First-principles data

LaCrWO6 [No. 163] by r2SCAN+U and HSE06 → highest polar LO phonon frequency 743 cm^-1
Heusler ScPd2In by r2SCAN → energy below which phonons contribute half of the electrical resistivity at 77 K 8.3 meV
Sr3Zn2P4 [No. 12], conduction-band electrons by r2SCAN + spin-orbit coupling (remark: The undoped crystal's own electrons and holes change the coefficient by 10 μV/K or more up to 10²⁰ per cm³ at 300 K, up to 10²⁰ at 600 K and up to 10²⁰ at 900 K, and the second set's often at heavier doping and lower temperature too. Those values hang on the overlap, and on giving electrons and holes the same relaxation time. r2SCAN can close a real gap. HSE06 gives these bands a gap of 0.26 eV) → thermopower S with 1e+18 carriers/cm³ at 900 K -6 μV K⁻¹, thermopower S with 1e+19 carriers/cm³ at 900 K -10 μV K⁻¹, thermopower S with 1e+20 carriers/cm³ at 900 K -39 μV K⁻¹, thermopower S with 1e+21 carriers/cm³ at 900 K -48 μV K⁻¹
ZnCl2 (zinc(II) chloride) [No. 33] by r2SCAN+rVV10 → one-dimensional r.m.s. amplitude of vibration of zinc atoms at 298 K 0.155 Å, one-dimensional r.m.s. amplitude of vibration of chlorine atoms at 298 K 0.164 Å
Sc2GaN [R-3m] by r2SCAN → energy of the highest-frequency phonon mode 64 meV
PbSeO4 (lead(II) selenate) [No. 14] by r2SCAN → rms vibrational amplitude of O in the a direction at 298 K 0.131 Å, rms displacement u_rms of O along [010] at T = 298 K 0.137 Å, r.m.s. amplitude of thermal vibration of O along the c-axis at T = 298 K 0.131 Å
Cu6SnWSe8 [No. 216], temperature: 600 K by r2SCAN → 50% thermal conductivity accumulation frequency at 100 nm grain size 30 cm^-1, 90% thermal conductivity accumulation frequency at 100 nm grain size 67 cm^-1
Ba3Sc2O5S [No. 123], temperature: 300 K by r2SCAN → cubic-to-harmonic force ratio in percent at classical thermal displacements 14, percent 4-phonon contribution to τ⁻¹ of heat-carrying phonons 9, wave-like tunneling share of κ_L in percent 7
MgNiF6 [R-3] by r2SCAN+U → electronic contribution to the dielectric constant 2.93, ionic part of the relative permittivity 2.41, refractive index n 1.71, optical birefringence 0.043, R (below E_g) 0.069, α_el 8.20 Å³ per formula unit
CaLaGaO4 [No. 62] by r2SCAN → average self-force constant of Ca 148 N/m, average self-force constant of La 185 N/m, average self-force constant of Ga 360 N/m, average self-force constant of O 172 N/m
AgCuAl2Se4 [I-42m], electrons by r2SCAN + spin-orbit coupling → thermopower S with 1e+18 carriers/cm³ at 600 K -354 μV K⁻¹, thermopower S with 1e+19 carriers/cm³ at 600 K -171 μV K⁻¹, thermopower S with 1e+20 carriers/cm³ at 600 K -55 μV K⁻¹
BaAu2O4 [I41/a] by r2SCAN → axial thermal expansivity (1/a)(da/dT) at 300 K 10.4 ppm/K, b-axis CTE at 300 K 10.4 ppm/K, coefficient of thermal expansion (CTE) in the c direction at 300 K 3.0 ppm/K
AlB2-type YB2 [P6/mmm], at 300 K by r2SCAN (remark: metallic, and in good metals electrons carry most of the heat; the lattice part leaves out scattering by electrons, so may be too high) → Wiedemann–Franz electronic thermal conductivity at 300 K 50 W m-1 K-1, phononic part of the thermal conductivity 49 W m-1 K-1, isotope-pure lattice thermal conductivity (LTC) 52 W m-1 K-1, κ_L at 100 nm grain size 21 W m-1 K-1, lattice thermal diffusivity α_L 20 mm²/s, constant-volume heat capacity 2.47 MJ/(m³ K), heat-capacity-weighted anharmonic phonon linewidth as a percentage of frequency 0.69
MnAlIrO6 [No. 163] by r2SCAN+U → r.m.s. amplitude of thermal vibration of Mn along the c-axis at T = 298 K 0.055 Å, √⟨u_⊥c²⟩ of Mn at 298 K 0.054 Å, r.m.s. amplitude of thermal vibration of Al along the c-axis at T = 298 K 0.070 Å, √⟨u_⊥c²⟩ of Al at 298 K 0.058 Å, r.m.s. amplitude of thermal vibration of Ir along the c-axis at T = 298 K 0.050 Å, √⟨u_⊥c²⟩ of Ir at 298 K 0.045 Å
RhGa3 [P42/mnm] by r2SCAN → pressure derivative of the highest mode frequency 7.4 cm-1/GPa, Grüneisen parameter γ_i of the highest-wavenumber mode 2.56, smallest Gruneisen parameter of phonon modes at 50 cm-1 and above -2.5, elastic bulk modulus 104 GPa
double perovskite Sr2CdWO6 [No. 14], p-type carriers by HSE06 + spin-orbit coupling → thermopower S with 1e+18 carriers/cm³ at 300 K 640 μV K⁻¹, thermopower S with 1e+19 carriers/cm³ at 300 K 447 μV K⁻¹, thermopower S with 1e+20 carriers/cm³ at 300 K 282 μV K⁻¹, thermopower S with 1e+21 carriers/cm³ at 300 K 156 μV K⁻¹